Calculated properties

## clean (0001) surface of ruthenium, surface Ru atom (bonded to 9 Ru, and to C of the adsorbate; level with the adsorbate-free surface's top heavy atom; one of 3 alike) beside reacted SiMe3(OEt) (split into C4H11OSi (on Ru) and CH3 (on Ru)), coverage = 0.99/nm2
r²SCAN ΔSCF on r²SCAN+rVV10 geometries results
remark: its lab check passed, but had no case like this; other products may be lower
Ru 3d5/2 binding energy (referenced to the Fermi level, calibrated to one measured line): 279.73 eV
Ru 3d5/2 core-level shift with respect to the substrate line: -0.27 eV
initial-state term of ΔEB(Ru 3d5/2) relative to the substrate line: -0.22 eV
core-hole screening contribution to the Ru 3d5/2 BE shift relative to the substrate signal: -0.05 eV